First-principles data

formula & space group & system & theory & remark & result \\
\hline
Ga$_{2}$O$_{3}$ with an amorphous structure & - & reaction Ga-O + HF → Ga-F + H-O of one molecule with one Ga-O bond, at one 1.79 Å bond picked for a low transition state, with the attacked Ga bonded to 4 O, and the leaving O to 2 Ga at an angle of 103° to the bond & r2SCAN on r2SCAN+rVV10 geometries & not checked against measurements; a learned potential made the glass; the search is unsure in glasses with a metal & energy of the pre-reaction complex relative to the gas-phase molecule and the bare glass -0.64 eV \\
α-quartz GeO$_{2}$ & - & Mg atom occupying a Ge lattice site (MgGe), net spin 0 μB at charge 0 and 1 μB at charge -1, in a metastable form at charge -1 & r2SCAN + one-dimensional multiphonon theory with HSE06 coupling & it has rearranged away from the named sites; one vibration describes it poorly; other routes probably dominate; such values missed their lab check badly, and real capture can be far faster & direct multiphonon hole capture cross-section at 300 K, charge state -1 6.7e-23 cm² \\
trigonal Te & P3121 & interstitial Mn, with the pure elements as reservoirs & HSE06 & an unsure finite-size correction; a lower state may be missing; a hybrid suits this metal reservoir poorly; not checked against measurements & defect formation energy with E$_{F}$ halfway between the VBM and CBM -0.35 eV; stable charge state q at midgap E$_{F}$ 2 e; formation energy E$_{f}$ of the defect with charge +2 for a Fermi level at the top of the valence band -0.96 eV; formation energy E$_{f}$ of the defect with charge +1 for a Fermi level at the top of the valence band -0.49 eV \\
bare Ir(111) & - & band of the rock of CH3 bonded to Si (the highest in wavenumber of 3 such; 3 modes per cell) at the reacting site before the step Cl* + SiMe3* → SiMe3Cl (earlier: SiMe3Cl dissociates at its bond to Cl), 1.0 nm² cell & r2SCAN+rVV10 & not checked against measurements & per-cell infrared absorption intensity for light polarized normal to the surface 62 km/mol \\
polar o-Hf$_{0.5}$Zr$_{0.5}$O$_{2}$ co-doped on the cation sublattice with Mg (6.25%) and Nb (12.5%) & - & stress-free, one quasi-random Hf13Zr13Nb4Mg2O64 cell & LDA & not checked against measurements & polycrystalline bulk modulus in the Hill approximation 215 GPa; shear modulus G (VRH) 107 GPa \\
anatase TiO2 & I41/amd & Ni on Ti's site, net spin 0 μB at charge 0 and 1 μB at charge -1 & r²SCAN & the same atoms are lower as another defect; the host also self-traps holes; such barriers missed their lab check, and real ones can be far lower & hole capture barrier E$_{b}$ (classical, CCD, initial charge state q = -1) 0.02 eV; Marcus barrier for hole capture in charge state -1 0.01 eV \\
the reaction HCOOH* → HCOO* + H* on Rh(111) precovered with 3.0 PF3 per nm² & - & 1.01 nm² cell & harmonic transition-state theory on RPBE//rev-vdW-DF2 & any barrier to entering the layer is left out & common logarithm of the reaction probability per surface collision from the gas phase at 300 °C, layer blocking not included -7.0 \\
O-site C complexed with added H near the boundary between amorphous Al$_{2}$O$_{3}$ and the (001) face of bixbyite In$_{2}$O$_{3}$ & - & 2.5 Å into the bixbyite In2O3 from interface 1 & r²SCAN & one site in one model; shallow levels aren't counted; the passivant doesn't stay bonded at the defect; includes a wider rearrangement of the stack; its depth differs with its charge & q (stable for all E$_{F}$ in the bixbyite In$_{2}$O$_{3}$ gap) 7 e \\